r²SCAN on HSE06 geometries gives a vacancy of N in β-Si3N4 (space group P63/m) (charge 0, spin 1/2, on the N site with 3 Si at a mean 1.73 Å, about Cs symmetry, nucleus: N with 3 Si at 1.73 Å, 4.37 Å from the atom with the most spin, mean of 2 alike) (remark: in a test radical the isotropic part was over 25% off the all-electron value) a ¹⁴N isotropic hyperfine coupling constant of 2.42 MHz and a ¹⁴N anisotropic hyperfine constant b (A∥ = a + 2b) of 0.28 MHz.
r²SCAN on HSE06 geometries predicts that an aluminum–nitrogen defect pair (Al$_{Ga}$–N$_{i}$) in gallium nitride (charge +2, spin 1/2, about C1 symmetry, nucleus: N with 1 N at 1.18 Å and 1 Al at 1.91 Å, part of the defect and with the most spin) (remark: in a test radical the isotropic part was over 25% off the all-electron value) has a ¹⁴N isotropic hyperfine coupling constant of 28.5 MHz and a ¹⁴N anisotropic hyperfine constant b (A∥ = a + 2b) of 29.7 MHz.
HSE06 gives phosphorus substituting for nitrogen (P$_{N}$) in aluminum nitride (charge +1, spin 1/2, about C3v symmetry, nucleus: N with 4 Al at 1.85 to 1.91 Å, 3.11 Å from the atom with the most spin, mean of 3 alike) a ¹⁴N isotropic hyperfine coupling constant of 6.76 MHz, a ¹⁴N anisotropic hyperfine constant b (A∥ = a + 2b) of 3.58 MHz, a quadrupolar coupling constant C$_{Q}$ for nitrogen-14 of -0.23 MHz, an asymmetry parameter η of 0.77, a spin density integrated over the atom's Voronoi cell of 0.066 electrons and a PAW-sphere s spin population of the atom of 0.003 electrons.